According to HSE06 hybrid DFT, RaZrO3 (Pm-3m, cubic) has a theoretical least direct gap of 4.85 eV.
According to r2SCAN+rVV10, LaSbS (P4/nmm) has a theoretical band gap of 0.00 eV.
According to r2SCAN with spin-orbit coupling, Zn3PoBr4 (P1, triclinic) has a Rashba coefficient of the conduction edge in r2SCAN of 0.87 eV Å, a share of the conduction edge's spins on one axis in r2SCAN of 58 %, an overall share of the conduction edge's spins on one axis in r2SCAN of 58 % and a valley splitting of the valence edge in r2SCAN of 0.000 meV.
At the r2SCAN, of the electrons alone, at long wavelengths level, Ca4Ti3O10 (Pbca, orthorhombic) shows a refractive index of 2.254 and a birefringence of 0.036.
At the GGA-PBEsol level, MgIn2Te (I4/mmm, tetragonal) shows a density of 5.78 g/cm³ and a states at Fermi level of 0.57 per eV per atom.
According to r2SCAN meta-GGA, ThGeSe (I4/mmm, tetragonal) has a net moment of 0.00 μB per atom.
According to HSE06 with spin-orbit coupling, LiSr2CuN2 (Pmmm, orthorhombic) has a theoretical band gap of 1.19 eV.
At the r2SCAN meta-GGA level, UHfZr2N4 (R3m) shows a volume of 12.6 Å³ per atom.
According to r2SCAN meta-GGA, Re3C (P6_3/mmc, hexagonal) has a density of 19.09 g/cm³, an energy above competing phases of 200 meV/atom, a cohesive energy of 7.31 eV/atom and a states at Fermi level of 0.50 per eV per atom.
At the r2SCAN meta-GGA level, NaBeBN2 (Fmmm) shows a volume of 10.1 Å³ per atom.
At the HSE06 with spin-orbit coupling level, KNaTe2 (P63/mmc) shows a theoretical band gap of 0.83 eV.
According to r2SCAN+rVV10, RbOH (Cmc2_1, orthorhombic) has a net moment of 0.00 μB per atom.
At the Boltzmann equation in PET-MAD, on a structure that the potential relaxed and DFT didn't level, Li2PdO2 (Immm, orthorhombic) (temperature: 300) shows a mean lattice thermal conductivity at 300 K by the Boltzmann equation in a learned potential of 19.19 W/(m K), a lattice thermal conductivity in its best direction at 300 K by the Boltzmann equation in a learned potential of 33.68 W/(m K), a lattice thermal conductivity in its worst direction at 300 K by the Boltzmann equation in a learned potential of 10.61 W/(m K), a ratio of the best direction's lattice thermal conductivity to the worst's at 300 K by the Boltzmann equation in a learned potential of 3.17, a mean lattice thermal conductivity with one isotope of each element at 300 K by the Boltzmann equation in a learned potential of 19.96 W/(m K) and a mean width of the phonons, as a share of their frequency, at 300 K by the Boltzmann equation in a learned potential of 1.8 %.
At the r2SCAN+rVV10, for the best-conducting or the mean polarisation level, BaHg2Tl7 (P4/mmm, tetragonal) shows an energy of the lowest plasmon for the best-conducting or the mean polarisation of 9.69 eV.
According to r2SCAN meta-GGA, Rb3TaS4 (Pnma, orthorhombic) has an electronic permittivity by r2SCAN of 3.44.
According to r2SCAN+rVV10, Y2O2Te (I4/mmm, tetragonal) has a volume of 18.9 Å³ per atom.
At the r2SCAN meta-GGA level, PdSeS (Cc, monoclinic) shows a net moment of 0.00 μB per atom.
At the GGA-PBEsol level, MoZn7 (Fm-3m) shows a net moment of 0.00 μB per atom.
According to r2SCAN meta-GGA, RbGaO2 (Pbca, orthorhombic) (remark: without LO-TO splitting) has a top optical phonon of 802 cm⁻¹.
At the r2SCAN+rVV10 level, BaPdO2 (Cmcm, orthorhombic) shows a lowest optical vibration at Γ of -51 cm⁻¹ and a highest vibration at Γ, with the longitudinal shift of 549 cm⁻¹.
According to r2SCAN+rVV10, YAl2AsSe6 (Pc) has a net moment of 0.00 μB per atom.
At the r2SCAN+rVV10 level, 2H-MoSe2 shows an energy of formation of -0.76 eV per atom. In the lab, it shows a formation enthalpy of -234.4 kJ/mol (298 K, fluorine combustion calorimetry).
According to r2SCAN+rVV10, YPS (P2_1/m, monoclinic) has a net moment of 0.00 μB per atom.
At the GGA-PBEsol level, LaNiP (P6_3/mmc, hexagonal) shows a resistivity at 300 K of a square wire 8 nm wide of 46.2 μΩ cm.
According to r2SCAN meta-GGA, KBe2(BO3)F2 (R-3c) has an electronic permittivity of 2.19.
At the linear response in PBEsol level, Ca2AlGe2 (P4/mbm, tetragonal) shows an electron-phonon coupling λ of 0.89.
According to r2SCAN meta-GGA, VS3 (Ama2) has a density of 2.37 g/cm³ and a cohesive energy of 4.08 eV/atom.
According to r2SCAN+rVV10, LuCI (C2/m, monoclinic) has an energy of formation of -0.97 eV per atom.
At the r2SCAN meta-GGA level, Zr2SiSb3 (P-4m2) shows an energy of formation of -0.63 eV per atom.
According to HSE06 hybrid DFT, ScTaO4 (I-4m2, tetragonal) has a theoretical band gap of 4.26 eV.
According to r2SCAN meta-GGA, Mg2SiC2 (I-42d, tetragonal) has a density of 2.81 g/cm³ and a cohesive energy of 4.67 eV/atom.
According to r2SCAN+rVV10, Tl2Se3Cl2 (P2, monoclinic) has a net moment of 0.00 μB per atom.